Calculated properties

Calculations on the reaction Al(N(CH3)2)3I* → Al(N(CH3)2)2I* + N(CH3)2* on Al-terminated D023-ZrAl3(110) with harmonic transition-state theory on r2SCAN+rVV10//rev-vdW-DF2 (remark: the same calculation in rev-vdW-DF2 missed its lab check on barriers) yield a log10 of the forward rate constant in s⁻¹ (200 °C) of 7.9, a log10 of the forward rate constant in s⁻¹ (300 °C) of 8.5, a log10 of the forward rate constant in s⁻¹ (400 °C) of 9.0 and a log10 of the backward rate constant in s⁻¹ (300 °C, per site at unit coverages) of -3.0.